{"compound": "triclinic La5Gd3O12 (01-1)", "space_group": "P1, triclinic", "system": "top layer O, then La2GdO3, from the bulk band edges", "method": "DFT-HSE06", "electron affinity χ [eV]": 0.28}
{"compound": "trigonal SrMgCoF6 (10-12)", "space_group": "P-31c, trigonal", "system": "top layer 2 F, then 2 F and MgCo, from the bulk band edges", "method": "r2SCAN+U", "electron affinity χ [eV]": 2.61}
{"compound": "beta-tellurium dioxide (001)", "space_group": "Pbca, orthorhombic", "system": "top layer Te, then 2 O, from the bulk band edges", "method": "r2SCAN+rVV10", "electron affinity χ [eV]": 2.30}
{"compound": "monoclinic Cu2MgSiTe3S (110)", "space_group": "Cm, monoclinic", "system": "top layer a half-occupied layer of Mg, then Te, from the bulk band edges", "method": "r2SCAN+rVV10", "electron affinity χ [eV]": 4.17}